First-principles data

According to PET-OMat-S (machine-learned potential), SnC3Si12 (P3m1) has a formation energy from the elements of 0.28 eV/atom.
According to r²SCAN, the (001) C49 hafnium digermanide surface (t_film = 3.8 Å) has an average nearest-neighbor distance of 2.595 angstrom, a separation of the film's two opposite outermost atomic planes of 2.365 angstrom and a minimum interatomic distance of 2.490 angstrom.
At the PBEsol level, the (112̄0) Al₅AsSb₄ surface (R3m) (t_film = 4.3 Å) shows an EA of 3.80 eV.
At the PBEsol level, N substituting for C (next to 2 Mn and 4 Nb) in NbMnC (Pnc2) (1 in 8) shows a D(E) averaged from about 0.4 eV below to about 0.4 eV above EF of 0.698 states/eV per atom, a spin polarization near the Fermi level of 17.09 %, a total spin moment per cell of 11.89 μB and a highest spin magnetic moment among all atomic sites of 1.752 μB.